Calculated properties

With HSE06, we obtain for the Mg-O pair (Mg_{C}–O_{C}) in diamond (carbon) (in its lowest form at each charge) a ΔE_form at ε_vol = -1.5% (hydrostatic), q = -2, E_F at VBM of 548 meV, a ΔE_form at ε_vol = +1.5% (hydrostatic), q = -2, E_F at VBM of -542 meV, a formation energy relative to the unstrained crystal at -2% biaxial strain in the (001) plane, most stable orientation, defect charge -2, Fermi energy at the valence band edge of 422 meV, a formation energy relative to the unstrained crystal at +2% biaxial strain in the (001) plane, most stable orientation, defect charge -2, Fermi energy at the valence band edge of -2060 meV, a formation enthalpy change of the defect in charge state -2 with uniaxial loading along [110] to -1% strain, preferred orientation, Fermi energy at the valence-band edge of 40 meV and a formation enthalpy change of the defect in charge state -2 with uniaxial loading along [110] to +1% strain, preferred orientation, Fermi energy at the valence-band edge of -600 meV.